Computed values

Formula	Space group	Functional	VB1–VB2 splitting in the spin channel of the VBM [eV]
triclinic FeSb₂F₈	P-1	r2SCAN+U+rVV10	1.47